{"formula": "amorphous 5:1:3 indium-gallium-zinc oxide", "case": "O atom (bonded to 3 In and 1 Zn; 2.65 Å from the defect) at an O vacancy (charge 0; the missing O was bonded to 2 In and 2 Zn; nearest metals Zn at 1.7 Å, Zn at 1.8 Å, In at 2.4 Å, In at 2.7 Å and Zn at 2.7 Å)", "xc": "HSE06 on r2SCAN geometries", "remark": "such values missed their lab check; a learned potential made the glass; the sign means little, as η is near 1", "quadrupole coupling C_Q of ¹⁷O [MHz]": -1.72}
{"formula": "Mn solute at the Σ9(114)[11̄0] STGB in bcc Mo", "case": "substitutional at a Mo site 1.3 Å from the GB plane, one solute per 0.84 nm²", "xc": "r2SCAN", "remark": "this method missed its lab check", "segregation energy from a substitutional site in bulk Mo (negative if bound) [eV]": -0.12}
{"formula": "wurtzite-structure Ga₀.₇₅Sc₀.₂₅N with 33.3% of its cation sites occupied by Al", "case": "zero external stress, single Ga₂₀Al₁₆Sc₁₂N₄₈ SQS cell, concerted ferroelectric switching via layered hexagonal geometry", "xc": "r2SCAN+rVV10", "remark": "not checked against measurements", "switching barrier [meV per formula unit]": 209.2, "energy of the reversed state relative to the start, with the dopants left in place [meV per formula unit]": 2.5}
{"formula": "Y in place of Hf paired with a vacancy of O at the head-to-tail 90° domain wall on (011) in polar orthorhombic (Pca21) Hf0.5Zr0.5O2", "case": "a twin that exchanges b and c, by the operation (a,c,b), cations ordered in planes that alternate along a, charge +1, defect at (0, 0, 0) and (0.25, -0.25, -0.25) of the non-polar parent's cell, 3-fold O site, one defect per 75 Å² of wall", "xc": "PBEsol on r2SCAN+rVV10 geometries", "remark": "not checked against measurements; the periodic cell distorts the wall's potential step; uncorrected for its images' field, which can attract the wall", "size of its energy difference between the two domains [eV]": 0.000}
{"formula": "neutral complex [Co(C₂H₄NO₂)₂(H₂O)₂] in water", "case": "octahedral, quartet, ligand bound by 2 amine N and 2 carboxyl O; ligand, in any protonation state: glycinate", "xc": "ωB97M-V/SMD//B3LYP-D4 with 12 explicit outer waters", "total intrinsic atomic orbital charge on the outer waters [e]": -0.09}
{"formula": "exchange reaction In(CH₃)₃(g) + SiCl₄(g) → In(CH₃)₂Cl(g) + SiCl₃CH₃(g)", "xc": "transition-state theory with Eckart tunneling on PW6B95-D3(BJ)//ωB97X-D3(BJ)", "remark": "not checked against measurements", "log10 of the rate constant in cm³ molecule⁻¹ s⁻¹ (100 °C, high-pressure limit)": -28.6, "log10 of the rate constant in cm³ molecule⁻¹ s⁻¹ (200 °C, high-pressure limit)": -25.8, "log10 of the rate constant in cm³ molecule⁻¹ s⁻¹ (300 °C, high-pressure limit)": -24.0, "log10 of the rate constant in cm³ molecule⁻¹ s⁻¹ (400 °C, high-pressure limit)": -22.7}
{"formula": "amorphous 3:1:1 indium-gallium-zinc oxide", "case": "O atom (bonded to 4 In; 3.16 Å from the defect) at an O vacancy (charge +2; the missing O was bonded to 1 In and 3 Zn; nearest metals Zn at 2.2 Å, Zn at 2.6 Å, In at 2.7 Å, Zn at 2.7 Å and Zn at 3.3 Å)", "xc": "LAK on r2SCAN geometries", "remark": "such values missed their lab check; a learned potential made the glass", "quadrupole coupling C_Q of ¹⁷O [MHz]": -3.16}
{"formula": "tetragonal (P4mm) PbTiO₃(001) sandwiched between short-circuited Pt(001) electrodes", "case": "17 cation planes thick, ending in TiO2, fcc Pt strained to fit the film, abrupt single-domain model, with Nb in place of all the outermost cations at its top interface, polarized toward the top interface, at the interface that the polarization points away from", "xc": "r2SCAN+rVV10", "remark": "not checked against measurements", "distance from the film's outermost cations to the electrode's first plane [Å]": 2.35, "buckling of the electrode's first plane [Å]": 0.00, "Bader charge of the nearer half of the electrode [e/nm²]": 1.66, "mean Bader charge of the film's outermost O [e]": -1.09, "greatest height of the film's O beyond its outermost cations [Å]": 0.29}
{"formula": "interstitial Co in organosilicate glass (SiCOH) with a methyl-to-Si ratio of 1", "case": "mean of per-cell minimum-energy sites", "xc": "DD-PBE0 on r2SCAN geometries", "remark": "not checked against measurements; the glass is a bond-switching model", "transition level above valence band (+2/+1) [eV]": 3.99}
{"formula": "gaseous FeCp2", "case": "name: bis(cyclopentadienyl)iron", "xc": "B2GP-PLYP-D3(BJ)//ωB97X-D3(BJ)", "remark": "not checked against measurements; the ion is at best metastable", "adiabatic electron affinity [eV]": -0.43, "anion vertical detachment energy [eV]": 0.92}
{"formula": "2H-WS₂", "case": "Cr interstitial defect", "xc": "DD-RSH-CAM", "remark": "a lower state may be missing; a less sure level; this method missed its lab check on levels", "zero phonon line (electron capture at charge +2) [eV]": 1.29, "relaxation energy (electron capture at charge +2) [eV]": 0.07, "emission peak if radiative (electron capture at charge +2) [eV]": 1.22, "emission width at 300 K (electron capture at charge +2) [eV]": 0.14}
{"formula": "a-Ga-Zn-O (cation ratio Ga:Zn = 2:1)", "case": "Ga atom (bonded to 4 O; 2.32 Å from the defect) at an O vacancy holding one H (charge +1; as H on metal; the missing O was bonded to 3 Ga; nearest metals Ga at 1.8 Å, Ga at 2.0 Å, Ga at 2.3 Å, Ga at 3.3 Å and Zn at 3.4 Å)", "xc": "r2SCAN", "remark": "not checked against measurements; a learned potential made the glass; without the cell's charged background, about 0.2 eV higher per unit of positive charge; with the core hole its sign may differ", "initial-state Ga 1s binding-energy shift (relative to its element's mean in the defect-free film) [eV]": 1.32, "initial-state Ga 1s binding-energy shift (relative to the same atom without the defect) [eV]": 0.57}
{"formula": "a-In-Zn-O (cation ratio In:Zn = 2:1)", "case": "Zn atom (bonded to 4 O at 1.96 to 2.10 Å), defect-free quenched configuration #2", "xc": "LAK on r2SCAN geometries", "remark": "such values missed their lab check; a learned potential made the glass", "quadrupole coupling C_Q of ⁶⁷Zn [MHz]": 29.3}
{"formula": "a-In-Zn-O (cation ratio In:Zn = 5:1)", "case": "In atom (bonded to 6 O; 3.88 Å from the defect) at interstitial H (charge -1; as H on metal; nearest metals In at 1.9 Å, In at 2.0 Å, In at 2.2 Å, In at 3.2 Å and Zn at 3.3 Å)", "xc": "HSE06 on r2SCAN geometries", "remark": "such values missed their lab check, which had only other elements; a learned potential made the glass; usually not the lowest form at this charge", "quadrupole coupling C_Q of ¹¹⁵In [MHz]": 156}
{"formula": "HfO2/SiO2 on Si(110)", "case": "Si dangling bond (backed by three Si, a centre of the Pb family) near the interface, 0.8 Å into the Si from interface 1, the upper (110) face of Si against SiO2", "xc": "HSE06", "remark": "one site in one model", "net spin moment (charge state -1) [μB]": 0.00, "length of the Si atom's shortest bond, to Si (charge state -1) [Å]": 2.334, "intrinsic atomic orbital (IAO) charge of the Si atom (charge state -1) [e]": -0.34}
{"formula": "gaseous SnMe2(OMe)⁺", "case": "cation of: methoxodimethyltin", "xc": "ωB97M-V//ωB97X-D3(BJ)", "ground-state spin multiplicity": 1}
{"formula": "tetragonal TiBaO₃", "sg": "No. 99", "case": "Si dopant on a Ba site", "xc": "DD-RSH-CAM", "remark": "the perfect host is probably unstable at 0 K", "emission width at 300 K (hole capture at charge +1) [eV]": 0.83}
{"formula": "acetone adsorbed on bare Si(100), with buckled dimers (p(2×2))", "case": "coverage 0.85 per nm², intact", "xc": "HSE06-D3//r2SCAN+rVV10", "remark": "the same calculation in r2SCAN+rVV10 missed its lab check", "adsorption energy (negative if bound) [eV]": -2.19}
{"formula": "amorphous Al₂O₃ with 7.2×10¹⁴ OH/cm²", "case": "benzoic acid adsorbed, cell footprint 1.11 nm²", "xc": "rev-vdW-DF2//r2SCAN+rVV10", "remark": "not checked against measurements; includes a surface proton's move; one patch of a glass that a learned potential made; the slab has a lower form", "molecular adsorption energy (negative if bound) [eV]": -1.47}
{"formula": "Si-N cleavage reaction in silicon nitride wet etching by aqueous H₂F₃⁻ (model cluster Si(OH)₃-N(SiH₃)₂)", "case": "associative pathway, 3 additional explicit waters, etchant concentration 1 mol/L", "xc": "ωB97M-V/SMD//B3LYP-D4", "remark": "this method missed its lab check", "electronic energy of the reactant complex relative to the separated reactants [kJ/mol]": -63.1, "electronic energy of the first transition state relative to the separated reactants (Si-F forms) [kJ/mol]": -23.4, "electronic energy of the first intermediate relative to the separated reactants (adduct) [kJ/mol]": -44.2, "electronic energy of the second transition state relative to the separated reactants (H transfer) [kJ/mol]": -29.2, "electronic energy of the second intermediate relative to the separated reactants (adduct) [kJ/mol]": -65.5, "electronic energy of the third transition state relative to the separated reactants (Si-N breaks) [kJ/mol]": -64.4}
{"formula": "amorphous Ga-Zn oxide (Ga:Zn = 1:1)", "case": "Zn atom (neighbours O at 1.95, 2.00 and 2.21 Å; H at 1.58 Å; nearest metal Ga at 3.11 Å; 1.58 Å from the defect) at interstitial H (charge -1; as H on metal; nearest metals Zn at 1.6 Å, Ga at 2.2 Å, Ga at 2.4 Å, Ga at 2.9 Å and Ga at 3.0 Å)", "xc": "LAK on r2SCAN geometries", "remark": "such values missed their lab check; a learned potential made the glass; usually not the lowest form at this charge", "quadrupole coupling C_Q of ⁶⁷Zn [MHz]": 29.9, "field-gradient asymmetry η": 0.82}
{"formula": "AlN", "case": "Li dopant on an Al site, defect conc. 1E20/cm³, zero charge, 2 unpaired e⁻, directional avg.", "xc": "PBEsol (partly with r2SCAN force constants) + T-matrix and Boltzmann transport", "remark": "the same calculation in r2SCAN missed its lab check; leaves out scattering by the defect's spin or reorientation; the change in the bonds probably reaches beyond the atoms calculated; rough, as its electronic state depends on the k-points; sensitive to a small gap between the defect's levels", "lattice thermal conductivity at 300 K (free paths limited by boundaries to 20 nm) [W/(m K)]": 25.5, "lattice thermal conductivity at 300 K (free paths limited by boundaries to 100 nm) [W/(m K)]": 49.2, "lattice thermal conductivity at 300 K (free paths limited by boundaries to 1000 nm) [W/(m K)]": 81.2}
{"formula": "3C-SiC", "sg": "No. 216", "case": "Sr dopant on a C site, charge state +4", "xc": "r2SCAN", "remark": "rough, as an atom is too loosely held to be harmonic", "stretching force constant between Sr and Si (the 4 nearest Si) [eV/Å²]": 7.6}
{"formula": "a Ge dangling bond (backed by three Ge) near the interface of GeO2 on Ge(001)", "case": "0.9 Å into the Ge from interface 1, total charge 0, reaction: Ge-H + H′2 → Ge-H′ + HH′", "xc": "HISS", "remark": "one path at one site in one model; not checked against measurements", "energy of the initial state relative to the neutral passivated site alone and H2 in the gas [eV]": 0.19, "energy of the transition state relative to the neutral passivated site alone and H2 in the gas [eV]": 3.32, "energy of the final state relative to the neutral passivated site alone and H2 in the gas [eV]": 0.15}
{"formula": "gaseous MoF(OH)", "case": "name: fluoro(hydroxo)molybdenum", "xc": "ωB97M-V//ωB97X-D3(BJ)", "Mo 4d share of the orbital emptied by vertical ionization [%]": 45, "Mo 5s share of the orbital emptied by vertical ionization [%]": 37, "O 2p share of the orbital emptied by vertical ionization [%]": 8, "share of the orbital emptied by vertical ionization that lies outside the free atoms' occupied shells [%]": 7, "root-mean-square radius of the orbital emptied by vertical ionization [Å]": 1.6}
{"formula": "gaseous SnMe2I", "case": "name: iododimethyltin", "xc": "PBE0-D3(BJ)//ωB97X-D3(BJ)", "remark": "not checked against measurements", "vertical ionization energy [eV]": 7.57, "adiabatic ionization energy [eV]": 6.79, "adiabatic electron affinity [eV]": 2.35}
{"formula": "reaction [Ge(OH)₄] + C₆H₆O₂ ⇌ [Ge(C₆H₄O₂)(OH)₂(H₂O)] + H₂O in aqueous solution", "case": "ligand, in any protonation state: catecholate", "xc": "ωB97M-V/SMD//B3LYP-D4 with 12 explicit outer waters", "remark": "not checked against measurements, and ωB97M-V/SMD's mean absolute error on binding constants is 1.8 log units", "log10 of the equilibrium constant at 25 °C": 0.0, "standard Gibbs energy of reaction at 25 °C [kJ/mol]": 0.1}
{"formula": "gaseous SiCl3OSiCl2", "xc": "ωB97M-V//ωB97X-D3(BJ)", "remark": "not checked against measurements", "adiabatic electron affinity [eV]": 3.17}
{"formula": "surface reaction CHCCHCHC_ads → CCHCHC_ads + CH_ads on NbSi₂(101̄2), Si termination", "xc": "harmonic transition-state theory on optB88-vdW//rev-vdW-DF2", "remark": "the same calculation in rev-vdW-DF2 missed its lab check on barriers; the saddle has no imaginary mode on a rigid slab; the barrier may be too low, as DFT didn't follow the whole path", "log10 of the forward rate constant in s⁻¹ (200 °C)": -1.5, "log10 of the forward rate constant in s⁻¹ (300 °C)": 1.1, "log10 of the forward rate constant in s⁻¹ (400 °C)": 2.8, "log10 of the backward rate constant in s⁻¹ (300 °C, per site at unit coverages)": -2.4}
{"formula": "gaseous Ir(Me-amd)(CO)2", "case": "10 Pa in 100 Pa of N2, Me-amd: N,N'-dimethylacetamidinate", "xc": "unimolecular rate theory on r2SCAN-D4//PBE0-D3(BJ)", "remark": "the same calculation in ωB97M-V missed its lab check on main-group rates", "log10 of an upper bound on the total one-step unimolecular decomposition rate in s⁻¹ (100 °C)": -24.2, "log10 of an upper bound on the total one-step unimolecular decomposition rate in s⁻¹ (200 °C)": -15.2, "log10 of an upper bound on the total one-step unimolecular decomposition rate in s⁻¹ (300 °C)": -9.4, "log10 of an upper bound on the total one-step unimolecular decomposition rate in s⁻¹ (400 °C)": -5.3, "temperature at which an upper bound on the total one-step unimolecular decomposition rate reaches 0.01 s⁻¹ [°C]": 510}
{"formula": "fluorinated β-Ga₂O₃(010) with 11.6 F/nm²", "case": "reaction Ga(CH3CN)* + CH3CN(g) → Ga(CH3CN)2* at a top Ga atom (originally bonded to 3 F and 2 O), simulation cell with a 1.37 nm² cross-section parallel to the surface", "xc": "ωB97M-V//r2SCAN+rVV10", "remark": "not checked against measurements; a state may be metastable; the surface is metastable, as it has a lower form", "reaction energy of the ligand's uptake [eV]": -0.30}
{"formula": "Al-doped rutile TiO₂ with 2 Al replacing Ti and 1 O vacancy per 16 formula units", "case": "pseudomorphic (110) film on MoO₂, lowest-energy arrangement identified, space group P1, parent rutile axes, a ≤ b, single-domain constant-strain response at 0 K", "xc": "PBEsol", "remark": "the same calculation in r2SCAN+rVV10 missed its lab check; the rutile cell can't hold a distortion that may lower it; functionals disagree on whether it's polar; for one orientation of the dopants; the cell is polar, so this may be a frozen ferroelectric's response; undoped rutile TiO2 comes out much too soft", "lowest principal static permittivity": 66.3, "middle principal static permittivity": 174, "highest principal static permittivity": 250}